Calculated properties

With a dielectric-dependent hybrid + spin-orbit coupling, we obtain for a β-AlGaO<sub>3</sub>/β-Al<sub>1.25</sub>In<sub>0.25</sub>Ga<sub>0.5</sub>O<sub>3</sub> heterostructure on β-AlGaO<sub>3</sub>(−201) an electron barrier from the first layer into the second of -0.117 eV, a theoretical first layer's gap of 6.335 eV and a theoretical second layer's gap of 6.067 eV.
Calculations on an yttrium indium oxide/lanthanum scandate heterostructure on LaScO<sub>3</sub>(001) with a dielectric-dependent hybrid + spin-orbit coupling (remark: this method failed a lab check: barrier for electrons) yield an electron barrier from the first layer into the second of 1.302 eV.
With r²SCAN+rVV10, we obtain for tetragonal Zr<sub>3</sub>GeO<sub>8</sub> (101)/hexagonal titanium (0001) (remark: this method missed its lab check) an electronic permittivity of the film along the normal of 4.88.
Calculations on cubic HfW<sub>2</sub> (100)/orthorhombic strontium bismuth tantalate (100) with r²SCAN+rVV10 (remark: this method failed a lab check: work of separation) yield a work of separation of 4.91 J/m².
With r²SCAN+rVV10, we obtain for orthorhombic zirconium monosilicide (010)/cubic zirconium dodecaboride (100) a work of separation of 3.39 J/m², a shortest distance across of 2.15 Å and a contact potential of -0.31 eV.
With r²SCAN+rVV10, we obtain for tetragonal molybdenum disilicide (001)/monoclinic CuNbO<sub>3</sub> (110) (remark: this method failed a lab check: work of separation) a work of separation of 1.87 J/m².
Calculations on a tetragonal calcium peroxide (001)/cubic Cu<sub>3</sub>VS<sub>4</sub> (100) stack with r²SCAN+rVV10 with HSE06 band edges yield a valence offset (film less substrate) of -0.89 eV and a conduction offset (film less substrate) of 2.21 eV.
With HSE06 + spin-orbit coupling, we obtain for In0.625Al0.0625Ga0.3125P/InP on InP(001) an electron barrier from the first layer into the second of -0.167 eV, a hole barrier from the first layer into the second of 0.114 eV, a theoretical first layer's gap of 1.438 eV and a theoretical second layer's gap of 1.384 eV.